Calculated properties

r2SCAN meta-GGA gives phi-AgIn2 (I4/mcm) (r2SCAN structure) an average Fermi velocity of 13.1 ×10⁵ m/s.
LAK gives BaIr$_2$B$_2$ (I4/mmm, #139) (structure optimized with r2SCAN) an average Fermi velocity of 5.83 ×10⁵ m/s.
HSE06 hybrid DFT predicts that NaCu$_4$S$_4$ (P$\bar{3}$m1, #164) (structure optimized with r2SCAN) has an average Fermi velocity of 5.49 ×10⁵ m/s.
r²SCAN + SOC predicts that Re$_3$As$_7$ (Im$\bar{3}$m, #229) (structure optimized with r2SCAN) has an average Fermi velocity of 1.44 ×10⁵ m/s.